First-principles data

Crystal & Symmetry & Method & Remark & CaLa$_2$CSn–SrLa$_2$CSn mixing energy (P4/mmm endmembers as reference) [meV/atom] \\
\hline
tetragonal SrCaLa$_4$C$_2$Sn$_2$ & I4/mmm & HISS & doubtful: the cell and its end members may not have kept one structure & 2.416 \\